Computed values

Compound, Symmetry, Method, Result
ZrAuZn₄, P6/mmm, DFT-r2SCAN, ⟨q_Bader⟩(Zr) 1.47 e; ⟨q_Bader⟩(Au) -0.94 e; ⟨q_Bader⟩(Zn) -0.13 e
BaBiAuTe3, P21/m, r2SCAN+rVV10, hydrostatic pressure coefficient of the energy gap 66.4 meV/GPa; computed V(dE_g/dV) -2.25 eV; computed volume deformation potential of the minimum direct band gap -2.82 eV; B 33.9 GPa